{"formula": "rhombohedral yttrium oxide fluoride", "sg": "R-3m, rhombohedral", "case": "substitutional arsenic impurity at the oxygen site (As_{O})", "xc": "HSE", "r_min(As–O), charge state q = +1 [angstrom]": 1.96, "off-centre displacement of the As atom at charge +1 [angstrom]": 0.38, "r_min(As–Y), charge state q = 0 [angstrom]": 2.58, "off-centre displacement of the As atom at charge 0 [angstrom]": 0.44, "r_min(As–Y), charge state q = -1 [angstrom]": 2.55, "off-centre displacement of the As atom at charge -1 [angstrom]": 0.57}